Computed values

formula, symmetry, functional, ratio of the heavier carrier's mean mass to the lighter one's in r2SCAN
TlK3F4, "Pm-3m, #221", "derived from a calculation of effective masses (r2SCAN on HSE06's structure, without spin-orbit coupling)", 1.19
LuCsS2, "P63/mmc, #194", "derived from a calculation of effective masses (r2SCAN on HSE06's structure, without spin-orbit coupling)", 2.56